Computed values

Compound; Space group; Theory; Lattice constant a [Å]; Lattice constant c [Å]; Density [g/cm³]; Mean distance to the nearest neighbour [Å]; Shortest distance from Bi to its first shell of neighbours [Å]; Longest distance from Bi to its first shell of neighbours [Å]
USbBi; P4/nmm; PBEsol; 4.344; 8.645; 11.58; 3.066; 3.072; 3.745